Within HISS, a near-interface hydrogen interstitial in SiO<sub>2</sub>/Si(001) model 2 (0.1 Å deep on the Si side of interface 1, 2 Si bonds for q = +1, 1 Si bonds for q = -1, E<sub>F</sub> = E<sub>VBM</sub>(Si), μ from H<sub>2</sub> molecules) (remark: one site in one model; its depth differs with its charge; not checked against measurements) is found to have a formation energy (charge +1) of 0.28 eV.
Within r2SCAN+rVV10, an O atom (in CrHO3; bonded to H and Cr; accepting an H bond from O, donating an H bond to O) of the adsorbed product of the step O-CrO2Cl* + H2O → O-CrO2(OH)* + HCl (earlier: CrO2Cl2 binds at O-H and loses Cl as HCl) on α-cristobalite SiO<sub>2</sub> (101) with silanol number α<sub>OH</sub> = 4.9 nm⁻² (single silanols) (areal coverage of 0.61 per square nanometer) (remark: the product may have lower forms) is found to have a bond length O-H of 0.99 Å, a bond length O-Cr of 1.75 Å, a hydrogen-bond length from H to its acceptor (accepted from O) of 1.76 Å, a hydrogen-bond length from H to its acceptor (donated to O) of 1.69 Å and a height above the adsorbate-free surface's top heavy atom of 1.3 Å.